Computed values

CaCdAsH (space group #123) (periodic 1/1 multilayer) was studied in LDA (VWN), where its density of states within about 0.4 eV of the Fermi energy equals 0.137 states/eV per atom. Within RPBE, FeNiSeTe (space group #156) (periodic 1/1 multilayer) is found to have a density of states within about 0.4 eV of the Fermi energy of 1.095 states/eV per atom, an electron spin polarization in an energy window around EF of -42.04 % and a maximum site-projected spin moment of 2.405 μB. ZrNbCN (space group #123) (periodic 1/1 multilayer) was studied in revPBE, where its density of states within about 0.4 eV of the Fermi energy equals 0.380 states/eV per atom. Ru4CuNi (space group #164) (periodic 1/1 multilayer) was studied in r2SCAN, where its density of states within about 0.4 eV of the Fermi energy equals 1.128 states/eV per atom. Y2Al2SiGe (space group Amm2) (1 + 1 superlattice) was studied in PBE, where its density of states within about 0.4 eV of the Fermi energy equals 0.301 states/eV per atom. Within PBEsol, HfTiWMoSi4 (space group #25) (periodic 1/1 multilayer) is found to have a density of states within about 0.4 eV of the Fermi energy of 0.458 states/eV per atom. Li4In2SbAs (space group #123) (periodic 1/1 multilayer) was studied in revPBE (remark: doubtful), where its density of states within about 0.4 eV of the Fermi energy equals 0.279 states/eV per atom. In2NaLiO2 (space group #123) (periodic 2/2 multilayer) was studied in PBE (remark: doubtful: the k-mesh, or the interpolation on it, may be too coarse), where its density of states within about 0.4 eV of the Fermi energy equals 0.198 states/eV per atom. Ti2Zr2SiGe (space group #38) (periodic 1/1 multilayer) was studied in PBEsol, where its density of states within about 0.4 eV of the Fermi energy equals 1.117 states/eV per atom. Within PBEsol, Hf4Pt2AlGa (space group #47) (periodic 2/2 multilayer) is found to have a density of states within about 0.4 eV of the Fermi energy of 0.864 states/eV per atom. HfZrS2TeSe (space group P3m1) (2 + 2 superlattice) was studied in PBE+D3(BJ), where its density of states within about 0.4 eV of the Fermi energy equals 0.178 states/eV per atom. CdNiO2 (space group #156) was studied in LDA, where its density of states within about 0.4 eV of the Fermi energy equals 0.613 states/eV per atom, its electron spin polarization in an energy window around EF equals -60.95 % and its maximum site-projected spin moment equals 1.325 μB.